DFT results

Fe4Co8Al3P [R-3m] by r²SCAN => calculated band gap 0.00 eV
Ni2Ge3O8 [R-3m] by r2SCAN+U => calculated band gap 3.47 eV
cubic Cu3B7O13Br boracite by r²SCAN => calculated band gap 0.91 eV
Co3Pd5 [P4/nmm] by r²SCAN => calculated band gap 0.00 eV
AlGe [No. 51] by r²SCAN => calculated band gap 0.00 eV
Ir2Al2Ba3O12 [No. 224] by HSE06 => calculated band gap 1.22 eV
RuInNiLaO6 [No. 2] by r2SCAN+U => calculated band gap 0.39 eV
NbMn3Al8 [Pmmm], no spin by r²SCAN => calculated band gap 0.00 eV
GeS2 [Pca21] by r2SCAN+rVV10 => calculated band gap 0.91 eV; vs measured: GeS2 (phase not stated): band gap = 3.4 eV
Ag2Hg2GeO5 [P1] by r2SCAN+rVV10 => calculated band gap 0.22 eV
V2AsSe [P-6m2] by r²SCAN => calculated band gap 0.23 eV
Ir2Si3 [No. 15] by r²SCAN => calculated band gap 0.00 eV
NiAgPS4 [No. 62] by r2SCAN+rVV10 => calculated band gap 0.61 eV
Ruddlesden-Popper Sr3Mo2O7 [I4/mmm] by r²SCAN => calculated band gap 0.00 eV
RuGa7O7 [No. 14], ISPIN = 1 by r²SCAN => calculated band gap 0.00 eV
Cu2Mn4BaKAs5 [No. 107] by r²SCAN => calculated band gap 0.00 eV